Task: estimate the DFT (r2SCAN) result for Y replacing Nb at the coherent twin interface with (112) twin plane in cubic Nb (Im$\bar{3}$m) (after a lateral shift from the ideal structure).
Answer: QTAIM charge of Y in the site adjacent to the fault plane 1.12 e, distance between yttrium and its closest atom, for Y on the site nearest the fault plane 2.914 Å, Q$_{Bader}$(Y), far from the fault 1.12 e, shortest interatomic distance to Y at a site far from the fault 2.977 Å and relaxation volume Ω$_{rel}$ in the bulk-like region distant from the fault 9.3 Å^3

Task: estimate the r2SCAN+rVV10 result for Y single atom on pristine InSe monolayer, free-standing (at its final position after adsorption).
Answer: Q$_B$(Y) 1.75 e, atomic moment of yttrium by Hirshfeld analysis 0.12 Bohr magnetons, total spin magnetic moment 1 Bohr magnetons, closest Y–Se distance 2.71 Å and closest Y–In distance 2.89 Å